Compound, Space group, System, Method, Remark, Result
bare monoclinic-phase ZrO2 (-111) substrate, -, "Zn atom (bonded to 3 O of the surface) of the adsorbed product of the step ZnEt* → Zn* + Et* (earlier: ZnEt2 dissociates at its bond to Et), at a coverage of 0.75/nm²", r²SCAN on r²SCAN+rVV10 geometries, "the product may have lower forms; less sure, as electrons probably drifted into a level that the hole pulls down", "Bader charge of Zn (with the core hole, counting its charge) 1.68 e; adsorbate's gain of Bader electrons with the core hole (which overstates the charge transfer) 0.35"
Ni3Si (trinickel silicide), "Pm-3m, #221", zinc-for-nickel substitution, r²SCAN, -, Bader charge of Zn 0.27 e; magnetic moment of Zn 0 μB; relaxation volume 3.0 Å³; shortest Zn-Ni distance 2.44 Å; shortest Zn-Si distance 2.57 Å
hydroxylated wurtzite ZnO(0001) (5.6 bridging OH/nm²), -, "surface Zn atom (bonded to H and 3 O; 1.1 Å below the adsorbate-free surface's top heavy atom) beside intact adsorbed SiH4, at a coverage of 0.92/nm²", r²SCAN on r²SCAN+rVV10 geometries, "the slab has an unscreened polarization field; at best metastable, as a reacted form is lower; a bond of the surface opens", "Bader charge of Zn (ground state) 1.22 e; Bader charge of Zn (with the core hole, counting its charge) 1.77 e"